Formula & Space group & System & Method & Co vacancy formation energy with RPA correction [eV] \\
\hline
Y$_2$CoAl$_4$Ge$_2$ & I4/mmm & neutral cobalt vacancy defect (Vac$_{\mathrm{Co}}$) & r²SCAN with the RPA's correction & 3.04 \\